Computed values

* AgCrSnSe$_2$S$_2$ [No. 44]: r²SCAN √⟨u_a²⟩ of Sn at 298 K 0.106 Å, b-axis RMS displacement of Sn at 298 K 0.091 Å, rms vibrational amplitude of tin in the c direction at 298 K 0.093 Å, √⟨u_a²⟩ of Se at 298 K 0.093 Å, b-axis RMS displacement of Se at 298 K 0.094 Å, rms vibrational amplitude of selenium in the c direction at 298 K 0.092 Å